rev-vdW-DF2//r²SCAN+rVV10 gives the reaction In* + 3 HCl(g) + 2 CH3CN(g) → In vacancy holding 3 H + InCl3(CH3CN)2(g) at a top In atom (originally bonded to 5 O) on bare bixbyite In2O3(111) (1.78 nm² cell) (remark: not checked against measurements) an overall reaction energy per atom removed of -2.50 eV.

RPBE on rescaled rev-vdW-DF2 geometries gives the Nb(110) slab with a single Ga-for-Nb substitution at 4.6 Å depth (remark: the same calculation in rev-vdW-DF2 missed its lab check on pure metals) a reaction energy of Ga-for-Nb substitution by GaH3 gas, with 3/2 H2(g) and solid Nb as by-products of -1.83 eV.